Task: estimate the GGA-PBEsol result for CaSn₃Ta₄O₁₄ (R3̄m, rhombohedral).
Answer: electron effective mass m* 0.88 m0

Q: What does DFT-LDA give for a sheet of Bi2InSbS2Te4 (Pm) (3 layers) (remark: doubtful: the gap is so narrow that the bands may be inverted)?
A: The electron effective mass m* is 0.13 m0.

Task: estimate the rev-vdW-DF2 result for SnPtSSe₃ (C2/m, monoclinic).
Answer: electron effective mass m* 0.63 m0

Task: estimate the GGA-PBE result for CaAl₂Ga₂O₇ (P1̄, triclinic).
Answer: electron effective mass m* 0.40 m0

Q: What does GGA-PBE give for Sc₃InSi₄O₁₄ (C2, monoclinic)?
A: The electron effective mass m* is 0.68 m0.

Q: What does GGA-PBE give for Mg₃NP (Pnma, orthorhombic)?
A: The electron effective mass m* is 0.28 m0.

Task: estimate the GGA-PBE result for cubic cesium lead bromide.
Answer: electron effective mass m* 0.23 m0

Task: estimate the r²SCAN result for Mg₆SeSTe₄ (Cm, monoclinic) (remark: doubtful).
Answer: electron effective mass m* 0.26 m0

Q: What does r²SCAN give for HfZrSn₂S₈ (C2/m, monoclinic)?
A: The electron effective mass m* is 0.26 m0.

Task: estimate the mBJ result for ScGa₂AlN₄ (P2/m, monoclinic).
Answer: electron effective mass m* 0.34 m0

Task: estimate the GGA-PBE result for Pb4SnSe3Te2 (R3m) (remark: doubtful).
Answer: electron effective mass m* 0.13 m0

Task: estimate the PBE+D3(BJ) result for an ultrathin sheet of SnSSe (Cm, monoclinic) (2-layer).
Answer: electron effective mass m* 0.34 m0

Task: estimate the GGA-PBE result for scandium aluminate (R3c, rhombohedral) (remark: doubtful).
Answer: electron effective mass m* 2.84 m0

Q: What does GGA-PBE give for BAl₃N₄ (Cm, monoclinic)?
A: The electron effective mass m* is 0.38 m0.

Task: estimate the GGA-PBEsol result for Cs3RbBr2I2 (R-3m).
Answer: electron effective mass m* 0.36 m0

Q: What does r2SCAN+rVV10 give for an ultrathin sheet of r-boron nitride (2-layer)?
A: The electron effective mass m* is 0.48 m0.

Task: estimate the DFT-LDA result for a sheet of Ge2NBr (Pmn21) (1 layer) (remark: doubtful).
Answer: electron effective mass m* 0.29 m0

Q: What does r²SCAN give for TiGe₂O₆ (C2, monoclinic)?
A: The electron effective mass m* is 1.71 m0.

Task: estimate the GGA-PBE result for ordered Cs₀.₅K₁.₅Se₃ (Cm, monoclinic).
Answer: electron effective mass m* 0.54 m0

Q: What does PBE+D3 give for Bi₂Sb₂Se₃Te₃ (Cm, monoclinic) (remark: doubtful: the gap is so narrow that the bands may be inverted)?
A: The electron effective mass m* is 0.18 m0.

Q: What does r2SCAN+D3(BJ) give for an ultrathin sheet of BiSbSeTe₂ (R3m, rhombohedral) (layer count 1) (remark: doubtful: differences from other cells or methods may come from unequal k-meshes, smearings or other settings)?
A: The electron effective mass m* is 0.11 m0.

Q: What does vdW-DF-cx give for SnGeS₂Se₂ (Pm, monoclinic) (remark: doubtful: the gap is so narrow that the bands may be inverted)?
A: The electron effective mass m* is 0.39 m0.

Task: estimate the r2SCAN+D3(BJ)-ATM result for HfSnGeSiO₈ (Imm2, orthorhombic).
Answer: electron effective mass m* 0.33 m0

Q: What does GGA-PBE give for SnSiO4 (Cc)?
A: The electron effective mass m* is 0.75 m0.